DFT results

Calculations on Re incorporated on the Si sublattice (Re_{Si}) in zinc-blende SiGe (an ordered alloy, in its lowest form at each charge) with DD-r²SCAN (remark: not checked against measurements) yield a (−1/0) CTL above the VBM of 0.41 eV, a pressure coefficient of ε(0/-1) − EV of -4 meV/GPa and a pressure coefficient of the energy separation from the (0/-1) level up to the CBM of -13 meV/GPa.
With rev-vdW-DF2 on r²SCAN+rVV10 geometries, we obtain for the reaction Si-H + NH3 → Si-NH2 + H2 of one molecule with one Si-H bond in hydrogenated silicon-rich silicon nitride (SRN, a-SiN:H, H atomic fraction 13%) represented by Si52N56H16 (at one 1.49 Å bond picked for a low transition state, with the attacked Si bonded to 2 H and 2 N, and the leaving H to 1 Si) (remark: the same calculation in r2SCAN+rVV10 missed its lab check on reaction energies; the glass is a bond-switching model) a reaction energy ΔE (from the isolated molecule and bare glass, byproduct released as gas, negative if favorable) of -0.66 eV.
With r²SCAN, we obtain for a Zn atom (bonded to 5 O at 1.98 to 2.17 Å) in a-In–Ga–Zn–O with cation ratio In:Ga:Zn = 3:1:1 (defect-free, quenched sample 7) (remark: such values missed their lab check; a learned potential made the glass) a nuclear quadrupole coupling constant C_Q of ⁶⁷Zn of 23.2 MHz and a quadrupole asymmetry parameter η of 0.43.
With rev-vdW-DF2, we obtain for B_ad on the (10-11) face of Ru (1.5 B atoms/nm², most stable site) a height of B relative to the top atomic plane of the clean surface of 0.58 Å, a minimum B–Ru interatomic distance of 2.08 Å and a q_Bader(B) of -0.08 e.